Calculations on the (111) surface of diamond-cubic Ge (space group Fd-3m) (6.7 Å film, hydrogen-capped) with hybrid DFT (HSE06) yield a calculated smallest direct gap of 1.262 eV.
With AM05, we obtain for W2TiMoO8 (space group Cm, No. 8) a density of states within about 0.4 eV of the Fermi level of 0.312 states/eV per atom.
With WC, we obtain for the (001) surface of GeSiN2O (space group P21) (14.4 Å film) an electron affinity of 3.63 eV.
With MACE-MPA-0 (machine-learned potential), we obtain for N substituting for S in GeSnSTe (space group R3m) (1 in 7) a substitution energy of 2.43 eV.
With MACE-MPA-0 (machine-learned potential), we obtain for monoclinic NbTiGe<sub>2</sub>Si<sub>2</sub> (space group C2) a volume of 15.3 Å³ per atom.
Calculations on orthorhombic Al<sub>2</sub>Y<sub>2</sub>GeSi (space group Amm2) with SevenNet-0 (machine-learned potential) yield a bulk modulus of 80 GPa.
With DFT-PBE, we obtain for Mg2HgZn2Te5 (space group R3m) a hole mass (harmonic mean over directions) of 0.198 m_e, a shear modulus (Hill average) of 14.89 GPa, a Young's modulus (Hill average) of 39.39 GPa, an elastic constant C11 of 60.22 GPa and an elastic constant C12 of 26.20 GPa.
Calculations on tetragonal HfGeSi<sub>2</sub>O<sub>8</sub> (space group I-4m2) with PBE0 yield a calculated band gap of 4.07 eV.
With DFT-PBEsol, we obtain for a neutral missing Ga atom in a sheet of gallium(II) sulfide (36 atoms/cell) a net spin moment of the cell of 1 μB and a largest spin moment on one atom of 0.139 μB.
Calculations on the (100) surface of orthorhombic SnWO<sub>4</sub> (space group Cmmm) (10.2-Å-thick slab) with RPBE (remark: doubtful: it includes the strain energy of another functional's geometry) yield a surface energy of 0.60 J/m².
With PBE+D3(BJ), we obtain for a substitutional Pb impurity at the Bi site in hexagonal VBiSe<sub>4</sub> (space group P-6m2) (on 1 of 4 sublattice sites) a density of states within about 0.4 eV of the Fermi level of 0.623 states/eV per atom, a spin polarisation near the Fermi level of -6.93 %, a net spin moment of the cell of 3.872 μB and a largest spin moment on one atom of 0.976 μB.
Calculations on BaCuF4 (space group Cmc21) with DFT-PBEsol yield a largest spin moment on one atom of 0.720 μB.
Calculations on orthorhombic hafnium carbide (space group Immm) with DFT-PBE yield a calculated band gap of 0.00 eV.
Calculations on a substitutional Mg impurity at the In site in cubic indium germanate (space group Fd-3m) (on 1 of 8 sublattice sites) with DFT-PBE (remark: doubtful) yield a net spin moment of the cell of 1 μB.
Calculations on tetragonal InMgAg<sub>4</sub>La<sub>2</sub> (space group P4/mmm) with PET-MAD-S 1.6 (machine-learned potential) yield a volume of 23.5 Å³ per atom.
With PET-OMat-S (machine-learned potential), we obtain for CuVSSe (space group Pmm2) a formation energy of -0.45 eV per atom.
With DFT-PBE, we obtain for a neutral missing In atom in orthorhombic ordered In<sub>0.5</sub>Al<sub>0.5</sub>N (space group Pmc2<sub>1</sub>) (32 atoms/cell) a mean outward shift of the defect site's first shell of neighbours of 0.173 Å and a largest shift of a host atom of 0.252 Å.
With hybrid DFT (HSE06), we obtain for the (110) surface of cubic RuTiTe (space group F-43m) (10.7-Å-thick slab) an ionization potential of 4.38 eV.
Calculations on the (110) surface of zinc-blende copper(I) bromide (15.8-Å-thick slab) with PW91 (remark: doubtful: the cells may differ in a second way, such as a distortion that only some of them made, so their differences needn't come from the stated change) yield a surface energy of 0.02 J/m².
Calculations on AlInGaAs3 (space group Cc) with DFT-PBEsol yield a density of 4.922 g/cm³, a mean distance to the nearest neighbour of 2.483 Å, a lattice constant a of 7.115 Å, a lattice constant b of 12.34 Å, a lattice constant c of 7.115 Å and a β of the conventional cell of 109.5 °.
With DFT (r2SCAN), we obtain for orthorhombic Ir<sub>2</sub>TaZrSi<sub>2</sub> (space group Pmn2<sub>1</sub>) a volume of 15.3 Å³ per atom.
Calculations on the (110) surface of tetragonal CoRuSi<sub>2</sub> (space group P4/mmm) (4.1-Å-thick slab) with DFT-PBE yield a mean distance to the nearest neighbour of 2.386 Å, a distance between the film's outermost nuclei of 2.035 Å and a shortest distance between two atoms of 2.350 Å.
With MACE-MPA-0 (machine-learned potential), we obtain for a neutral missing Li atom (site 2 of 2) in monoclinic CdLi<sub>3</sub>Na<sub>3</sub>Br<sub>8</sub> (space group C2/m) (relative to the pure elements, supercell of 30 atoms) a formation energy of 2.88 eV.
Calculations on rhombohedral ordered Ga<sub>0.75</sub>Al<sub>0.25</sub>P (space group R3m) with DFT-PBEsol yield a lattice constant a of 3.850 Å and a lattice constant c of 37.72 Å.